The Si 2p core level of monoclinic Cu2SiS3 [Cc] (reference: silicon, in space group 227) was studied in r²SCAN, where its binding energy EB (E_VBM = 0) equals 101.28 eV, its core-level binding energy shift equals 2.49 eV, its initial-state contribution to the binding energy shift equals 2.30 eV and its relaxation contribution to the binding energy shift equals 0.19 eV.
Within r²SCAN, Nb2Ir2GaSb [I-42d] is found to have a dimensionless Fröhlich hole–phonon coupling constant of 0.237, a hole polaron binding energy of 7.3 meV, a polaron-renormalised hole mass of 0.46 m₀ and a mean energy of the longitudinal polar phonons of 31 meV.
ScCo2Si2 [I4/mmm] was studied in r²SCAN, where its a-axis resistivity at 300 K equals 19 μΩ cm and its c-axis resistivity at 300 K equals 9.1 μΩ cm.
Within r²SCAN, L12 HfAl3 [Pm-3m] is found to have a SC transition temperature (mu star = 0.10) of 0.69 K and a SC transition temperature (mu star = 0.16) of 0.00 K.
Within r²SCAN+SOC, holes in LaSbO4 [P21/c] is found to have a maximum power factor per unit relaxation time (PF/τ) at 300 K of 12 ×10¹⁰ W/(m K² s), a maximum power factor per unit relaxation time (PF/τ) at 600 K of 22 ×10¹⁰ W/(m K² s) and a maximum power factor per unit relaxation time (PF/τ) at 900 K of 23 ×10¹⁰ W/(m K² s).
IrB [Cmcm] was studied in PBEsol+SOC, where its a-axis resistivity at 300 K equals 10 μΩ cm, its resistivity ρb at T = 300 K equals 16 μΩ cm and its c-axis resistivity at 300 K equals 13 μΩ cm.
Rb2UO2Cl4·2H2O [P-1] was studied in r²SCAN, where its rms atomic displacement of rubidium per Cartesian direction at 298 K equals 0.194 angstrom, its rms atomic displacement of uranium per Cartesian direction at 298 K equals 0.161 angstrom, its rms atomic displacement of oxygen per Cartesian direction at 298 K equals 0.208 angstrom, its rms atomic displacement of hydrogen per Cartesian direction at 298 K equals 0.293 angstrom and its rms atomic displacement of chlorine per Cartesian direction at 298 K equals 0.208 angstrom.
Within r²SCAN, Hf2N2S [P-3m1] (evaluated at temperature T = 300 K) is found to have a median heat-carrier MFP of 28 nm, a median phonon group velocity (heat-carrying modes) of 2.7 km/s and a κ-weighted median phonon relaxation time of 12 ps.
Within r²SCAN, Na2O2 [P-62m] (remark: signs depend on the cell's orientation) is found to have a linear electrooptic coefficient r11 (electronic only) of 0.26 pm/V.
P2Se [P21/m] was studied in r²SCAN+rVV10 (remark: without LO-TO splitting), where its highest Γ-point phonon frequency equals 459 cm^-1.
Na2SbF5 [P212121] was studied in r²SCAN, where its C11 equals 43.2 GPa, its C12 equals 18.0 GPa, its C13 equals 8.4 GPa, its C22 equals 39.4 GPa, its C23 equals 12.2 GPa and its C33 equals 30.7 GPa.
Rb2RuO4 [Pnma] was studied in HSE, where its high-frequency relative permittivity equals 2.77, its index of refraction equals 1.67, its optical anisotropy Δn equals 0.032, its optical reflectivity at photon energies below Eg equals 0.062 and its αel equals 12.3 Å³ per formula unit.
Within r²SCAN+rVV10 and r²SCAN, Mg3ZnTe4 [P-43m] is found to have a C11 of 54.0 GPa, a C12 of 35.4 GPa and a C44 of 20.9 GPa.
SrGaTaO5 [C2/c] (evaluated at temperature T = 300 K) was studied in r²SCAN, where its median heat-carrier MFP equals 19 nm, its median phonon group velocity (heat-carrying modes) equals 2.8 km/s and its κ-weighted median phonon relaxation time equals 5.8 ps.
NASICON-type SrTi4(PO4)6 was studied in r²SCAN, where its heat of formation equals -2.85 eV/atom.
When HoFeO3 (Pnma) is measured, the size of the birefringence is 0.042 (orthorhombic perovskite, at 633 nm). Within HSE, HoFeO3 [Pnma] is found to have a high-frequency relative permittivity of 4.97, an index of refraction of 2.23, an optical anisotropy Δn of 0.055, an optical reflectivity at photon energies below Eg of 0.145 and an αel of 7.57 Å³ per formula unit.
Within HSE06+SOC, holes in SrTi2O5 [C2] is found to have a maximum power factor per unit relaxation time (PF/τ) at 300 K of 6.9 ×10¹⁰ W/(m K² s), a maximum power factor per unit relaxation time (PF/τ) at 600 K of 10 ×10¹⁰ W/(m K² s) and a maximum power factor per unit relaxation time (PF/τ) at 900 K of 13 ×10¹⁰ W/(m K² s).
Within r²SCAN, NbAs [P-6m2] is found to have a u_rms of Nb along c at 298 K of 0.050 angstrom, a square root of the mean-square displacement (MSD) of Nb along an axis normal to c at 298 K of 0.057 angstrom, a u_rms of As along c at 298 K of 0.057 angstrom and a square root of the mean-square displacement (MSD) of As along an axis normal to c at 298 K of 0.061 angstrom.
Ag2P2O5F2 [C2/c] was studied in HSE, where its high-frequency relative permittivity equals 2.70, its index of refraction equals 1.64, its optical anisotropy Δn equals 0.075, its optical reflectivity at photon energies below Eg equals 0.059 and its αel equals 12.4 Å³ per formula unit.
The XPS Sb 3d5/2 signal of trirutile MgSb2O6 was studied in HSE, where its binding energy EB (E_VBM = 0) equals 525.29 eV.
Within HSE06+SOC, holes in Ruddlesden–Popper Cs2SnI2Cl2 is found to have a Seebeck coefficient at 300 K and a carrier concentration of 1e+18 cm⁻³ of 429 uV/K, a Seebeck coefficient at 300 K and a carrier concentration of 1e+19 cm⁻³ of 232 uV/K and a Seebeck coefficient at 300 K and a carrier concentration of 1e+20 cm⁻³ of 56 uV/K.
Within r²SCAN, In2GeS4 [Pnma] (evaluated at temperature T = 600 K) is found to have a κL ∥ a (within one 100 nm grain) of 0.50 W/mK, an intragranular κ_lat along the b axis (grain size 100 nm) of 1.7 W/mK and a lattice contribution to the thermal conductivity along c within one grain of size 100 nm of 0.77 W/mK.
Within r²SCAN+rVV10 and r²SCAN, CuAu-ordered CuInTe2 [P-4m2] is found to have a dimensionless Fröhlich hole–phonon coupling constant of 0.227, a hole polaron binding energy of 4.5 meV and a mean energy of the longitudinal polar phonons of 20 meV.
Within r²SCAN, NaLiSe [Pnma] (remark: without LO-TO splitting) is found to have a highest Γ-point phonon frequency of 370 cm^-1.